DFT results

YbAuAl (Pnma)
functional: r²SCAN
modulus of elasticity in shear: 34.5 GPa
elastic modulus: 91.4 GPa
negative ratio of transverse to axial strain: 0.32
D_calc: 10.7 g/cm^3
bulk modulus (K): 85.9 GPa
Ranganathan–Ostoja-Starzewski anisotropy index: 0.61

SrNdCuSe₃ (Cmcm)
functional: HSE06
remark: 4f levels left out
calculated VBM–CBM gap: 1.8 eV

MnZn₂ (I4₁/amd)
functional: r²SCAN
R at λ = 450 nm: 57 %
R at λ = 550 nm: 61 %
R at λ = 633 nm: 64 %
R at λ = 650 nm: 64 %

Cd₂(SeO₃)F₂ (Pnma)
functional: r²SCAN
number of 4d electrons per cadmium atom in filled states: 9.9
cadmium 4d band centre (filled states only, valence band top at zero): -5.91 eV
number of 4p electrons per selenium atom in filled states: 2.1
selenium 4p band centre (filled states only, valence band top at zero): -4.48 eV
number of 2p electrons per oxygen atom in filled states: 5.0
oxygen 2p band centre (filled states only, valence band top at zero): -2.48 eV

Sc4ZrZn (P4/mmm)
functional: r²SCAN
magnetic moment per atom: 0.0 μB per atom

GeN₂Br₂ (C2/m)
functional: r²SCAN + spin-orbit coupling
SOC-induced valence-band spin splitting: 0.00 meV
valence-band linear Rashba/Dresselhaus spin-splitting coefficient: 0.00 eV Å
conduction-band spin splitting: 0.00 meV
spin-splitting strength α in the conduction band: 0.00 eV Å

BaZn2Bi2 (Pnma)
functional: r²SCAN+rVV10
plasma frequency ωp: 0.57 eV
Fermi velocity vF (rms): 4.43 ×10⁵ m/s
product of electrical resistivity ρ and carrier mean free path λ: 707 ×10⁻¹⁶ Ω m²
minimum plasma energy ħω_p: 0.36 eV
plasma frequency along the direction where it is highest: 0.79 eV
ρλ along the most favorable axis: 387 ×10⁻¹⁶ Ω m²

MgIr3In2 (P4/mmm)
functional: r²SCAN
mean atomic volume: 16 Å3/atom

Zn2Sn3O8 (P63mc)
functional: r²SCAN
modulus of elasticity in shear: 53.6 GPa
elastic modulus: 143 GPa
negative ratio of transverse to axial strain: 0.33
D_calc: 6.49 g/cm^3
bulk modulus (K): 130 GPa
Ranganathan–Ostoja-Starzewski anisotropy index: 1.7

HoNiGe₃ (Cmmm)
functional: r²SCAN
R at λ = 450 nm: 51 %
R at λ = 550 nm: 54 %
R at λ = 633 nm: 57 %
R at λ = 650 nm: 57 %

Y₃Mg₃CuAg₂ (P6̄2m)
functional: r²SCAN
mean atomic volume: 23 Å3/atom

ZnNiSnF₆ (P312)
functional: r²SCAN+U
number of 3d electrons per zinc atom in filled states: 10
zinc 3d band centre (filled states only, valence band top at zero): -4.49 eV
number of 3d electrons per nickel atom in filled states: 8.1
nickel 3d band centre (filled states only, valence band top at zero): -2.88 eV
number of 5s electrons per tin atom in filled states: 1.9
tin 5s band centre (filled states only, valence band top at zero): -3.18 eV